Computed values

Formula	Space group	System	Method	Remark	Trap level Et − Ev (0/-) [eV]	Trap depth Ec − Et (0/-) [eV]
MgZn3O4	Cm	Li on Mg's site	r²SCAN with HSE06 band edges	further charges may be stable	0.69	2.39